Calculated properties

PBEsol run on Ta3Nb5Au2 in Amm2, at 8 GPa finished: average DOS within approximately ±0.2 eV of the Fermi level = 0.865 states/eV per atom
HSEsol run on NiPtGeSi in Pmm2, orthorhombic finished: average DOS within approximately ±0.2 eV of the Fermi level = 0.163 states/eV per atom, mean Fermi velocity ⟨vF⟩ = 8.185 10⁵ m/s
rev-vdW-DF2 run on zirconium gold boride (Zr2AuB2) in Cmmm, orthorhombic, lattice parameters set to Ti2AuB2 values finished: average DOS within approximately ±0.2 eV of the Fermi level = 0.353 states/eV per atom
HSE06 run on YMnAl2 intermetallic in Cmcm, orthorhombic finished: average DOS within approximately ±0.2 eV of the Fermi level = 0.383 states/eV per atom, spin polarization P close to the Fermi level = -50.64 %, maximum site-projected spin moment = 4.214 Bohr magnetons